Calculated properties

Crystal; Space group; Theory; Result
ScZr5Cu6; Immm; DFT (r2SCAN); net magnetization 0.31 Bohr magnetons per atom
Co5Pd; C2/m; DFT (r2SCAN); cell volume per atom 11.6 Å³ per atom
Ga5As3Te3; Pmm2; r2SCAN+rVV10; density of states at the Fermi energy including spin-orbit interaction 0.008 per eV per atom
Lu5Co4Si14; P2_1/c; DFT (r2SCAN); "magnetization 0.040 T; spin polarisation P(E_F) 25 %"
Cs3Cu2NpBr9; P-3m1; r2SCAN+U+rVV10; "shortest Cu–Br bond length 2.44 Å; shortest Np–Br bond length 2.76 Å; shortest Cs–Br bond length 3.72 Å"
RbLiBeTe2; I-4m2; r2SCAN+rVV10; energy separation between the two highest valence bands 0.00 eV
3R-copper scandium oxide; -; DFT (r2SCAN); "electron DOS mass m_de 1.9 m0; effective conduction band density of states (300 K) 6.8e+19 cm⁻³; energy offset of the second conduction band from the first 1.40 eV; hole mass 2.2 m0; hole DOS effective mass 13 m0; effective density of states at the valence band edge at 300 K 1.2e+21 cm⁻³"
La2BiF11; Ibam; DFT (r2SCAN); "m_h* along a 6.5 m0; hole eff. mass (b direction) 15 m0"
TlSn2Br6; C2/m; r2SCAN+rVV10; "ω_p 2.74 eV; rms Fermi velocity ⟨v_F²⟩^(1/2) 8.65 ×10⁵ m/s; ρλ 56.6 ×10⁻¹⁶ Ω m²; minimum plasma frequency 0.13 eV; largest intraband plasma frequency 4.73 eV; ρλ product along the best axis 18.9 ×10⁻¹⁶ Ω m²"
Ti3Ni4P4; Pm; DFT (r2SCAN); "average Bader volume per Ti atom 9.4 Å3; average Bader volume per Ni atom 11.6 Å3; average Bader volume per P atom 17.4 Å3"
C6H4N2O7; P21; r2SCAN+rVV10; "average Bader volume per C atom 8.3 Å3; average Bader volume per H atom 2.5 Å3; average Bader volume per O atom 14.5 Å3; average Bader volume per N atom 7.0 Å3"
C16H32N6NiO14; P-1; r2SCAN+rVV10 shifted to the HSE06 gap; "long-wavelength refractive index 1.67; electronic contribution to the dielectric constant 2.80; n at 589 nm 1.71; long-wavelength birefringence 0.246; birefringence Δn at 589 nm 0.276; Abbe number 29"
GdFePoO6; P-31c; r2SCAN+U; "effective density of states at the valence band edge at 300 K 1.4e+20 cm⁻³; separation of the two highest valence bands in the VBM spin channel 0.00 eV; magnitude of the VBM offset between spin channels 0.65 eV"
Mg14CoFeO16; P4/mmm; r2SCAN+U shifted to the HSE06 gap; "threshold energy for direct absorption of 1 per micrometer 5.14 eV; theoretical energy difference ΔE (absorption onset minus band gap) 1.84 eV; threshold energy for direct absorption of 10 per micrometer 5.93 eV; α_dir(589 nm) 0.00 per μm; ideal PCE at 0.5 μm absorber thickness (direct transitions only) 0.0 %"
Sc4Ru3Ag; P4/mmm; DFT (r2SCAN); "3d orbital population per Sc atom (occupied states) 1.8; mean energy of the filled scandium 3d states measured from the Fermi level -1.84 eV; 4d orbital population per Ru atom (occupied states) 7.6; mean energy of the filled ruthenium 4d states measured from the Fermi level -1.76 eV; 4d orbital population per Ag atom (occupied states) 9.7; mean energy of the filled silver 4d states measured from the Fermi level -5.58 eV"
C12H8MnN8; P21; r2SCAN+rVV10; "mean Bader effective charge Q_B of Mn 1.54 e; mean Bader effective charge Q_B of C 0.34 e; mean Bader effective charge Q_B of N -0.79 e; mean Bader effective charge Q_B of H 0.09 e"